a-InGaZnO4 (low density, 5.53 g/cc), O atom (bonded to 2 In and 1 Zn at 1.98 to 2.10 Å), defect-free, melt-quenched sample 7
functional: LAK on r2SCAN geometries
remark: such values missed their lab check; a learned potential made the glass
¹⁷O quadrupolar coupling constant C_Q: 4.26 MHz